Simulation summary

crystal	symmetry	functional	result
CsCd2Cl5	Cmcm	r2SCAN+rVV10 shifted to the HSE06 gap	threshold energy for direct absorption of 1 per micrometer 4.80 eV; calculated onset–gap separation (E$_{onset}$ − E$_{gap}$) 0.55 eV; threshold energy for direct absorption of 10 per micrometer 5.40 eV; absorption coefficient at 589 nm from direct transitions 0.00 per μm; ideal PCE at 0.5 μm absorber thickness (direct transitions only) 0.0 %
Cu$_3$Sn$_4$	C2/m	r2SCAN	atomic volume 19.7 Å³/atom
RbCuCdS$_2$	Cmme	r2SCAN + spin-orbit coupling	valence-band spin splitting 0.00 meV; linear spin-splitting coefficient for holes 0.00 eV Å; SOC-induced conduction-band spin splitting 0.00 meV; spin-splitting strength α in the conduction band 0.00 eV Å
actinium oxychloride	P4/nmm	r2SCAN	occupation n_6d per Ac atom 1.1; band center ε_6d − E$_{VBM}$ of occupied Ac states -1.76 eV; occupation n_5f per Ac atom 0.4; band center ε_5f − E$_{VBM}$ of occupied Ac states -1.22 eV; occupation n_2p per O atom 4.7; band center ε_2p − E$_{VBM}$ of occupied O states -0.85 eV
Ni$_7$Pt$_4$	P$\bar{1}$	r2SCAN	orbital-resolved DOS at E$_F$ for Ni 3d (eV⁻¹ per Ni atom) 1.01; orbital-resolved DOS at E$_F$ for Pt 5d (eV⁻¹ per Pt atom) 0.54
KAsSeS	Cc	r2SCAN+rVV10 shifted to the HSE06 gap	n(0) 2.36; high-frequency dielectric constant ε$_∞$ 5.56; refractive index at 589 nm 2.66; Δn (long-wavelength limit) 0.295; Δn(589 nm) 0.505; threshold energy for direct absorption of 1 per micrometer 2.29 eV
Ba$_6$AuAs$_2$N	P2$_1$/c	r2SCAN+rVV10	density of states at the Fermi energy 0.21 per eV per atom
SrCrF$_6$	C2/m	r2SCAN+U	band-gap shift per unit pressure -11.8 meV/GPa; calculated ∂E$_g$/∂(ln V) 0.80 eV; calculated direct-gap volume deformation potential a$_V$ 0.80 eV; logarithmic volume derivative of the magnetic moment 0.08; incompressibility K 67.9 GPa